Simulation summary

Q: What does PBEsol on HSE06 geometries give for Al on Ga's site next to interstitial F in InGaZnO4 (P2/m) (Ga and Zn ordered in rows, charge 0, spin 1/2, about C1 symmetry, nucleus: In with 6 O at 2.14 to 2.25 Å, 4.94 Å from the atom with the most spin)?
A: The Voronoi spin population of the atom is 0.000 electrons.